DFT results

Within PET-MAD-S 1.6 (machine-learned potential), BaSrHf₂O₆ (P4/mmm) (P4/mmm chemical order, 67% hetero-pairs) is found to have an energy relative to the P4/mmm order with 33% unlike pairs of 2.581 meV/atom.